Computed values

Y3MgGa [#63] by r²SCAN → plasma energy 1.46 eV, square root of the mean-square Fermi velocity 1.95 ×10⁵ m/s, ρλ 49.3 ×10⁻¹⁶ Ω m², lowest free-carrier plasma energy 1.22 eV, maximum Drude plasma frequency 1.84 eV, product of bulk resistivity and mean free path (ρ0λ) along the optimal axis 34.2 ×10⁻¹⁶ Ω m²